Calculated properties

r²SCAN predicts that a Ga DB (N_3 back-bonds) with added H, SiO₂ on polar GaN, near-interface (0.6 Å into the GaN from interface 1, the Ga face, (0001), of GaN against SiO2) (remark: one site in one model; a lower structure may be missing; a form with H as a separate proton is probably lower; not checked against measurements) has an Eb,H (positive if bound) w.r.t. interstitial H 4.8 Å into GaN at EF = EV(GaN) of -1.33 eV.